We ran HSE06 on Sm2Pt2O7 [Fd-3m, no. 227] (remark: 4f moments left out) and found that its magnetic moment per atom is 0.00 μB/atom. When cuspidine-type Nd4Ga2O9 is calculated with HSE06 (remark: 4f moments left out), the magnetic moment per atom is 0.00 μB/atom. We ran r²SCAN on Ca3SnS4 [Pm-3m, no. 221] and found that its magnetic moment per atom is 0.00 μB/atom. We ran r²SCAN on Zr3Ta2CuSn3 [P63/mcm, no. 193] and found that its magnetic moment per atom is 0.00 μB/atom. When Mg2SnO4 [P4122, no. 91] is calculated with r²SCAN, the magnetic moment per atom is 0.00 μB/atom. When La4Ti3O12 [R32, no. 155] is calculated with r2SCANh, the magnetic moment per atom is 0.00 μB/atom. When CaMgZr3C2O3 [R3m, no. 160] is calculated with r²SCAN, the magnetic moment per atom is 0.00 μB/atom. When BaPdF4 [P42/mmc, no. 131] is calculated with r2SCAN+rVV10, the magnetic moment per atom is 0.00 μB/atom. We ran HSE06 on ZnThN2 [P3m1, no. 156] and found that its magnetic moment per atom is 0.00 μB/atom. We ran r²SCAN on Cu8Zn3GeS12 [Cm, no. 8] and found that its magnetic moment per atom is 0.00 μB/atom. When CuMg5O6 [C2, no. 5] is calculated with r2SCAN+U, the magnetic moment per atom is 0.00 μB/atom. When Rb4Li6Mg5H7F13 [Pmmm, no. 47] is calculated with r2SCAN+rVV10, the magnetic moment per atom is 0.00 μB/atom. We ran r²SCAN on Ge3SiO8 [P-421m, no. 113] and found that its magnetic moment per atom is 0.00 μB/atom. When CuB3SeS3 [C2/m] is calculated with r²SCAN, the magnetic moment per atom is 0.00 μB/atom. We ran r²SCAN on Ca2OBr2 [Pnma, no. 62] and found that its magnetic moment per atom is 0.00 μB/atom. When BaGa2Si2As2 [R-3m, no. 166] is calculated with r2SCAN+rVV10, the magnetic moment per atom is 0.00 μB/atom.